With r2SCAN+rVV10, we obtain for C10H20I2Si2 (P-1) a hole effective mass at 9° from the a axis of 1.2 m_0 and a hole effective mass m_h* at 10° from [010] of 4.5 m_0.